Computed values

NiO2 [R-3m] by r2SCAN+U → volume 10.3 Å³ per atom
Mo7Ti [P4/mmm], (112) face by DFT (r2SCAN) → surface energy 2.97 J/m²
Er2GeNi [Amm2] by DFT (r2SCAN) → bulk modulus 89 GPa
pyrite-type CdS2 by r2SCAN+rVV10 → net moment 0.00 μB per atom